Calculated properties

Calculations on K2OsH5Br (I4mm) with DFT (PBEsol) (remark: not the ground state) yield a magnetic moment of 0.22 μB per atom.
Calculations on Fe3CoMnNi (P4mm) (on the lattice of Fe3CoPdNi) with DFT (PBEsol) yield a magnetic moment of 2.02 μB per atom.
Calculations on Ba1 O6 Sc1 V2 (#2) with PBE+U yield a magnetic moment of 0.30 μB per atom.
Calculations on B2 Co1 Fe1 (#119) with AM05 yield a magnetic moment of 0.41 μB per atom.